Computed values

[TASK] interstitial-type O defect near the boundary of non-crystalline HfO₂ on non-crystalline In₃GaZn₂O₈, 0.4 Å into the amorphous In3GaZn2O8 from interface 1, bonded to 1 Hf + 1 O + 2 Zn at charge 0, bonded to 2 In + 2 Zn at charge -2 (remark: one site in one model; a metastable level in HSE06; the glass itself may hold the carrier; not converged with the cell's size; the same calculation in HSE06 missed its lab check): transition level above valence band of amorphous In3GaZn2O8 (0/-1) = 0.78 eV, transition level above valence band of amorphous In3GaZn2O8 (-1/-2) = 0.13 eV
[HISS] oxygen vacancy near the a-Al₂O₃/a-In₃GaZn₂O₈ interface, 0.4 Å into the a-Al₂O₃ from interface 1 (remark: one site in one model; one charge is only metastable; a lower structure may be missing; the same calculation in HSE06 missed its lab check): transition level above valence band of amorphous In3GaZn2O8 (+2/+1) = 5.59 eV, transition level above valence band of amorphous In3GaZn2O8 (+2/0) = 4.51 eV